BiSbS3 (No. 62) by HSE06 → calculated direct gap Eg^dir 1.79 eV, calculated band-gap energy (incl. SOC) 1.37 eV, calculated direct gap Eg,dir with spin-orbit coupling included 1.41 eV
FrAcF4 (No. 123) by HSE06 → calculated direct gap Eg^dir 7.51 eV, calculated band-gap energy (incl. SOC) 7.09 eV, calculated direct gap Eg,dir with spin-orbit coupling included 7.21 eV
ordered Na2Se0.8S0.2 (No. 87) by r2SCAN+rVV10 → calculated direct gap Eg^dir 2.70 eV
ZnNiMnO(PO4)2 (No. 62) by r2SCAN+U → calculated direct gap Eg^dir 1.43 eV
Na2CuPt2O6 (No. 12) by HSE06 → calculated direct gap Eg^dir 3.43 eV, calculated band-gap energy (incl. SOC) 3.43 eV
Cs3PCl7 (No. 127) by r2SCAN+rVV10 → calculated direct gap Eg^dir 0.50 eV
Na2AgIrF8 (No. 10) by r²SCAN → calculated direct gap Eg^dir 0.46 eV
Rb3Nd2AcS6 (No. 12) by HSE06 (remark: 4f levels left out) → calculated direct gap Eg^dir 3.56 eV